Simulation summary

PBE gives a (11-20)-oriented Ag1 In2 K1 Se2 surface (space group P-3m1) (thickness t = 4.1 Å) a mean distance to the closest neighbouring atom of 2.759 Å, a separation of the film's two opposite outermost atomic planes of 2.579 Å and a minimum nearest-neighbour distance of 2.643 Å.
PBE gives a (110)-oriented B2 ruthenium monoaluminide surface (thickness t = 6.4 Å) a mean distance to the closest neighbouring atom of 2.581 Å, a separation of the film's two opposite outermost atomic planes of 4.213 Å and a minimum nearest-neighbour distance of 2.575 Å.
PBE predicts that a (11-20)-oriented C1 In2 N1 surface (space group R-3m) (thickness t = 8.4 Å) has a mean distance to the closest neighbouring atom of 2.303 Å, a separation of the film's two opposite outermost atomic planes of 6.586 Å and a minimum nearest-neighbour distance of 2.222 Å.
PBE gives a (110)-oriented Hf2 I1 Mg1 N3 surface (space group P4/mmm) (thickness t = 4.5 Å) a mean distance to the closest neighbouring atom of 2.223 Å, a separation of the film's two opposite outermost atomic planes of 3.952 Å and a minimum nearest-neighbour distance of 1.999 Å.
PBE predicts that a (11-20)-oriented Cd1 Li4 P2 surface (space group R-3m) (thickness t = 10.9 Å) has a mean distance to the closest neighbouring atom of 2.449 Å and a separation of the film's two opposite outermost atomic planes of 8.867 Å.
PBEsol predicts that a (100)-oriented Ca1 O4 Sr1 surface (space group I422) (thickness t = 9.7 Å) has a mean distance to the closest neighbouring atom of 1.807 Å, a separation of the film's two opposite outermost atomic planes of 7.941 Å and a minimum nearest-neighbour distance of 1.484 Å.
PBE predicts that a (11-20)-oriented Cd3 Se2 Te2 Zn1 surface (space group P3m1) (thickness t = 4.4 Å) has a mean distance to the closest neighbouring atom of 2.598 Å, a separation of the film's two opposite outermost atomic planes of 3.062 Å and a minimum nearest-neighbour distance of 2.407 Å.
PBEsol predicts that a nanosheet of Hf2 Mo1 Se4 Te4 Zr1 has a mean distance to the closest neighbouring atom of 2.666 Å, a geometric thickness (center to center of the outermost atoms) of 3.503 Å, an a-axis lattice constant of 7.337 Å, a unit cell dimension b of 12.74 Å, an average distance from Zr to its 6 nearest neighbors of 2.760 Å and an average distance from Mo to its 6 nearest neighbors of 2.674 Å.
PBEsol gives a (11-20)-oriented As1 Hg2 I1 surface (space group R3m) (thickness t = 6.7 Å) a mean distance to the closest neighbouring atom of 2.589 Å, a separation of the film's two opposite outermost atomic planes of 5.069 Å and a minimum nearest-neighbour distance of 2.500 Å.
PBE+D3(BJ) predicts that a nanosheet of Br4 Cu1 Ga1 (space group P2/m) (N = 2 layers) has a mean distance to the closest neighbouring atom of 2.543 Å, a geometric thickness (center to center of the outermost atoms) of 9.199 Å and an average interlayer spacing of 6.137 Å.
PBEsol gives a (001)-oriented Ir2 Pd3 surface (space group Immm) (thickness t = 6.8 Å) a mean distance to the closest neighbouring atom of 2.666 Å, a separation of the film's two opposite outermost atomic planes of 5.292 Å and a minimum nearest-neighbour distance of 2.646 Å.
PBE gives a (100)-oriented Ge1 Pd2 Si1 surface (space group Pmn2<sub>1</sub>) (thickness t = 3.5 Å) a mean distance to the closest neighbouring atom of 2.355 Å, a separation of the film's two opposite outermost atomic planes of 2.654 Å and a minimum nearest-neighbour distance of 2.302 Å.
PBEsol gives a (110)-oriented zinc blende magnesium selenide surface (thickness t = 10.5 Å) a mean distance to the closest neighbouring atom of 2.529 Å, a separation of the film's two opposite outermost atomic planes of 8.685 Å and a minimum nearest-neighbour distance of 2.495 Å.
PBE predicts that a (010)-oriented Ag1 Cu2 Sn1 surface (space group P2<sub>1</sub>/m) (thickness t = 9.0 Å) has a mean distance to the closest neighbouring atom of 2.675 Å, a separation of the film's two opposite outermost atomic planes of 7.054 Å and a minimum nearest-neighbour distance of 2.596 Å.
PBEsol predicts that a (110)-oriented Hg1 Pt1 Sn1 surface (space group F-43m) (thickness t = 4.5 Å) has a mean distance to the closest neighbouring atom of 2.725 Å, a separation of the film's two opposite outermost atomic planes of 2.734 Å and a minimum nearest-neighbour distance of 2.679 Å.
PBE predicts that a (111) slab of indium metal (In) (≈9 Å thick, In → Sb substitution at the outermost In sites) has a mean distance to the closest neighbouring atom of 3.070 Å, a geometric thickness (center to center of the outermost atoms) of 6.281 Å and a distance from a substituted site to the nearest host atom in the film of 2.965 Å.